According to LDA, the body-centered cubic Mo (1 1 1) surface (12.8 Å film) has a calculated band gap E_g of 0.00 eV. Experiment gives bulk Mo (Im-3m) a band gap of 0 eV (a metal, no gap).
According to optB88-vdW, C on the N site (site 1 of 3) in hexagonal ordered W0.8Mo0.2N (P-6m2, hexagonal) (1 in 20) (remark: doubtful: the cells may differ in a second way, such as a distortion that only some of them made, so their differences needn't come from the stated change) has a near-Fermi-level density of states (DOS, window half-width ≈ 0.4 eV) of 0.514 states/eV per atom.
At the PBE level, Te substituting for I in AgO4I (I-42m) (under -1% of biaxial strain in the (001) plane (on the ordered crystal's own axes), 12.5% Te) shows a lattice parameter a of 5.168 angstrom, a lattice parameter c of 7.793 angstrom, an avg. dopant–NN distance (4 neighbors) of 1.859 angstrom and a lattice volume change on a per-atom basis of 1.345 %.
According to PET-OMat-S+D3(BJ) (machine-learned potential), trigonal Hg2ZnS2Se (P3m1, trigonal) has a cell volume per atom of 24.8 A^3/atom.